Computed values

| compound | symmetry | system | method | remark | result |
|---|---|---|---|---|---|
| zirconium platinum sulfide (ZrPtS4) | P3m1 | - | PBE+D3(BJ) | - | calculated largest Eg near the Fermi energy 0.380 eV; calculated gap between the highest occupied and lowest unoccupied levels 0.380 eV |
| Na2TiMoO6 | R3 | - | PBEsol | - | formation energy from the elements -2.40 eV/atom |
| tantalum arsenide (Ta5As4) | I4/m | - | PET-OMat-S (machine-learned potential) | - | formation energy from the elements -0.49 eV/atom |
| MgZn2S2Se | P3m1 | (11-20) surface, 3.9 Å film | PBEsol+D3(BJ) | doubtful: it includes the strain energy of another functional's geometry | surface energy γ 0.72 J m⁻² |
| LiCuHf2Se5 | Cmcm | sheet, 2 layers | PBE+D3(BJ) | - | cleaving energy 0.57 J m⁻² |
| niobium zirconium carbide (Nb2ZrC3) | P-3m1 | oxygen replacing carbon (next to 3 Nb and 3 Zr), doped with 16.7% oxygen | r2SCAN | - | N(E) within ~0.4 eV of EF 0.324 states/eV per atom |
| MoO3-II | P21/m | sheet, 3 layers | rVV10 | - | cleaving energy 0.44 J m⁻² |
| sodium lithium sulfide (NaLiS2) | C2/m | (010) face, 4.6 Å slab | PBEsol | - | average nearest-neighbor distance ⟨dNN⟩ 2.381 angstrom; extent of the slab's atomic coordinates along the surface normal 2.583 angstrom; closest atom–atom distance 2.137 angstrom |
| GeSiO4 | Cc | (010) face, 13.3 Å slab | PBEsol | - | calculated E_gap 2.59 eV |
| Ti2GeO6 | C2 | - | PBE | - | formation energy from the elements -2.56 eV/atom |
| Cd2ZnS3 | Imm2 | - | r2SCAN | - | unit cell dimension a 4.013 angstrom; unit-cell parameter b 12.12 angstrom; c 5.744 angstrom |
| NiO | Fm-3m | (001) surface, 4.1 Å film | HSE06 | not the ground state | maximum local spin moment 1.717 μB |
| Pb4S2SeTe | R3m | (11-20) face, 4.4 Å slab | BLYP | - | EA 2.85 eV |
| zirconium titanium niobium nitride (ZrTiNbN3) | Imm2 | (010) face, 4.4 Å slab | rev-vdW-DF2 | - | work function 2.99 eV |
| gallium aluminum antimonide (GaAlSb2) | Cm | (010) face, 8.8 Å slab | LDA | - | valence band maximum below the vacuum level 4.79 eV |
| hafnium titanium selenide (HfTiSe4) | C2/m | - | PBEsol | - | N(E) within ~0.2 eV of EF 0.218 states/eV per atom |